MoRhCu2 (P4/mmm), same cell size and shape as TiRhCu2 | DFT (r2SCAN) | ⟨d_NN⟩ 2.555 Å | mean bond length between the Mo site and its 12 nearest neighbours 2.648 Å
SrLaAg2As2 (P-3m1) | DFT (r2SCAN) | lowest zone-center optical phonon frequency (negative if imaginary) 73.41 1/cm